First-principles data

Within DFT (r2SCAN), the N_i-O_i defect pair in cubic cobalt [Fm-3m, no. 225] (108-site supercell, N–O distance 4.30 Å, no shared host neighbors, N coordinated by 6 Co and O by 6 Co) is found to have a N magnetic moment of 0.03 μ_B and an O magnetic moment of 0.17 μ_B.